Calculated properties

Co3CuAl2 (space group P4mm) by PBEsol => polycrystalline transverse sound velocity 3.483 km/s, Debye temperature from elastic wave velocities 514.8 K
PtCu3 (space group Pm-3m), Bi substituting for Pt, 1 in 8 by BEEF-vdW (remark: doubtful: it includes the strain energy of another functional's geometry) => ΔE_sub 1.34 eV
SbSeCl (space group P21/m) by rVV10 => cell volume per atom 28.9 Å3/atom
Y8FeGa2 (space group C2/m) by r2SCAN => cell volume per atom 26.3 Å3/atom
CaMn2NP(100) surface (space group Cmcm), slab thickness = 7.1 Å by r2SCAN => workfunction 3.26 eV
Pb2SeO4F2 (space group C2/c), (110) surface, 8.7 Å film by HSE06 => surface formation energy 0.21 J/m^2
Cd4ZnSe2Te3 (space group C2), Sb(Te) defect (site 3 of 3), site fraction 1/9 by r2SCAN+D3(BJ) (remark: doubtful: the moment doesn't fit the electron count, so bands are partly filled on this k-mesh) => net μ_spin per cell 0.751 μB, largest atomic spin magnetic moment 0.172 μB
CoAg3Cu2 (space group P3m1), (11-20) surface, 6.8 Å film by r2SCAN => surface formation energy 1.13 J/m^2